Calculated properties

SrBa2S3 in P-3m1 | PET-MAD-S 1.6 (machine-learned potential) | cell volume per atom: 31 Å³ per atom
Cr7Nb6 in R-3m, (10-11) surface plane, 8.3 Å thick | DFT-PBEsol | surface formation energy: 3.1 J/m²
Cr5Al in P4/mmm, (101) surface, 5.5 Å film | DFT (r2SCAN) (remark: doubtful) | mean density of states in a window of roughly ±0.2 eV centred on E_F: 0.559 states/eV per atom | spin polarisation of the electronic states near the Fermi level: -13.08 % | maximum site-projected spin moment: 3.783 μ_B
RhPt8Pd2 in C2/m, (100) surface, 6.8 Å film | MVS | electron work function: 4.8 eV
CoMn2 in I4_1/amd, (001) surface plane, 5.2 Å thick | DFT (r2SCAN) (remark: not the ground state) | computed bandgap energy: 0.0 eV
Cu13Au2 in P-1, Cd_{Au} defect, 1-in-4 replacement | SevenNet-l3i5 (machine-learned potential) | energy of substitution: 0.5 eV
TiZrMg2N4 in P2/m | rev-vdW-DF2 | computed largest spacing between adjacent energy levels near the Fermi level: 0.651 eV | computed occupied-unoccupied gap: 0.651 eV
BiSrSe2F, Si_{Bi} defect in a sheet, 1-in-4 replacement | DFT (r2SCAN) (remark: doubtful: the cells may differ in a second way, such as a distortion that only some of them made, so their differences needn't come from the stated change) | unit-cell parameter a: 4.159 Å | z_max − z_min of the atomic positions: 11.51 Å | relative variation of the area per atom: 1.274 %
Pb3Sn2Se2Te3 in C2/m | PET-OMAD-S (machine-learned potential) | lowest optical phonon frequency at Γ (imaginary shown as negative): 33.83 1/cm
SnCdGe2O6 in C2/c, (001) surface plane, 5.3 Å thick | HISS (remark: doubtful: it includes the strain energy of another functional's geometry) | surface formation energy: 0.4 J/m²
BaMg5Al2 in Immm | PET-MAD-S 1.6 (machine-learned potential) | G_VRH: 22.68 GPa | Young's modulus (Voigt–Reuss–Hill average): 55.89 GPa | VRH Poisson's ratio: 0.232
phosphorus, Te_{P} defect in a sheet, 1-in-48 replacement | MACE-MPA-0 (machine-learned potential) (remark: doubtful: it relaxed to a cell whose proportions differ from the given one's by over 8%) | energy of substitution: 0.8 eV
Y2CuSe in P21/m, neutral Y interstitial, 32-atom cell | DFT (r2SCAN) | maximum host-atom displacement Δr_max: 1.288 Å
AlTaTi6C4 in P-6m2, neutral V_{C} defect (site 2 of 2), supercell size: 48 atoms | vdW-DF-C09 | mean density of states in a window of roughly ±0.4 eV centred on E_F: 0.519 states/eV per atom
NbSn3TiS10 in P3m1, neutral V_{S} defect (site 7 of 10), 45-atom cell, μ_i = μ_i(pure element) | rVV10 | E_form: 1.9 eV
La2UO6 in P-3m1, (11-20) surface plane, 7.8 Å thick | hybrid DFT (HSE06) | computed bandgap energy: 3.2 eV
TiCoGe in Pnma | DFT (r2SCAN) | mean density of states in a window of roughly ±0.4 eV centred on E_F: 0.704 states/eV per atom
L12 Pt3Ag in Pm-3m | DFT (LDA) | mean density of states in a window of roughly ±0.4 eV centred on E_F: 0.909 states/eV per atom
TlLuPo2 in R-3m | WC | m_e*: 0.37 m_0
HfP2O6Cl2 in P-3m1 | vdW-DF-C09 (remark: doubtful: it relaxed to a cell whose proportions differ from the given one's by over 8%) | directionally averaged hole effective mass (harmonic mean): 3.073 m_0
Zn2HgCdTe4 in Pmm2, neutral Zn_{Cd} defect, 32-atom cell, μ_i = μ_i(pure element) | hybrid DFT (HSE06) (remark: doubtful: it includes the strain energy of another functional's geometry) | E_form: 0.0 eV
alpha-lithium iridate in C2/m | OFR2 (remark: doubtful: it includes the strain energy of another functional's geometry) | formation energy: -1.5 eV per atom
Zn6Cu5Pt in Immm | DFT-PBEsol | unit-cell parameter a: 3.810 Å | b-axis length: 6.944 Å | unit cell dimension c: 11.47 Å
BiRh3Mg3 in R-3m, neutral V_{Bi} defect, 28-atom cell, μ_i = μ_i(pure element) | OFR2 (remark: doubtful: it includes the strain energy of another functional's geometry) | E_form: 2.6 eV